Calculated properties

Ru diffusion along the coincidence interface of Cu(111) with bcc Ta(110), 14:10 coincidence cell, rotation angle 10.2°, Ta strained by 3.1% and -2.7%; RPBE (remark: the same calculation in r2SCAN missed its lab check; an idealized interface); energy of Ru in the substitutional position above its ground-state configuration there 0.00 eV